{"formula": "cubic cadmium(II) selenide", "sg": "F-43m, #216", "xc": "vdW-DF3-opt2", "c33 [GPa]": 59.4, "c44 [GPa]": 20.9, "c66 [GPa]": 20.9}